First-principles data

| crystal | case | method | remark | ε(+1/0) − E_VBM, In0.5Ga0.5As [eV] |
|---|---|---|---|---|
| As dangling bond (backed by two Ga and one In) with Se in place of the As near the interface of Al2O3 on In0.5Ga0.5As(110) | interface 1 (upper (110) face of In0.5Ga0.5As under Al2O3), 0.6 Å into In0.5Ga0.5As | DFT (r2SCAN) | one site in one model; one charge is only metastable; the same calculation in HSE06 missed its lab check | -0.31 |